Computed values

Pt₂Ag (Cmcm)
functional: DFT-LDA
remark: doubtful: it includes the strain energy of another functional's geometry
total energy with respect to the I4/mmm-ordered phase: 22.19 meV per atom

La4Bi3Te (Pmmm)
functional: HSE
remark: doubtful: it includes the strain energy of another functional's geometry
total energy with respect to the I4/mmm-ordered phase: 2.523 meV per atom

Zr₄PtIn₂Ga (P4/mmm)
functional: HSE
remark: doubtful: it includes the strain energy of another functional's geometry
total energy with respect to the I4/mmm-ordered phase: -23.43 meV per atom

Y₄Sb₃Bi (Cmmm)
functional: PET-OMat-S (machine-learned potential)
total energy with respect to the I4/mmm-ordered phase: -1.193 meV per atom

CoNiAu₂Sn₈ (Cmmm)
functional: N12
remark: doubtful: it includes the strain energy of another functional's geometry
total energy with respect to the I4/mmm-ordered phase: -1.194 meV per atom

Li₃UO₄ (Pmmm)
functional: r²SCAN
remark: doubtful: it includes the strain energy of another functional's geometry
total energy with respect to the I4/mmm-ordered phase: 189.7 meV per atom

PdAu₂ (Cmmm)
functional: PET-OMat-S (machine-learned potential)
total energy with respect to the I4/mmm-ordered phase: -7.887 meV per atom

Sc₄SiSe₂S (Pmmm)
functional: PET-MAD-S 1.6 (machine-learned potential)
total energy with respect to the I4/mmm-ordered phase: 15.51 meV per atom

VAl₂Fe (Cmme)
functional: RPA@PBEsol
remark: doubtful: it includes the strain energy of another functional's geometry
total energy with respect to the I4/mmm-ordered phase: 17.36 meV per atom

Sr₆ZnAl (Pmmm)
functional: GGA-PBEsol
remark: doubtful
total energy with respect to the I4/mmm-ordered phase: -1.418 meV per atom

ordered In₀.₂₅Al₀.₇₅As (Pmmm)
functional: r²SCAN
remark: doubtful: it includes the strain energy of another functional's geometry
total energy with respect to the I4/mmm-ordered phase: -9.131 meV per atom

Ta₆VFe (Pmmm)
functional: PET-OMat-S (machine-learned potential)
total energy with respect to the I4/mmm-ordered phase: -3.785 meV per atom

Ir2Ni (Cmcm)
functional: r²SCAN
remark: doubtful: it includes the strain energy of another functional's geometry
total energy with respect to the I4/mmm-ordered phase: -9.423 meV per atom

MoRu4Al3 (Pmmm)
functional: PET-MAD-S 1.6 (machine-learned potential)
total energy with respect to the I4/mmm-ordered phase: 29.18 meV per atom

Ti₆CuRhPt₄ (Cmmm)
functional: PET-OMAD-S (machine-learned potential)
total energy with respect to the I4/mmm-ordered phase: 3.653 meV per atom

Sc4BiSe3 (Pmmm)
functional: SevenNet-0 (machine-learned potential)
total energy with respect to the I4/mmm-ordered phase: -25.76 meV per atom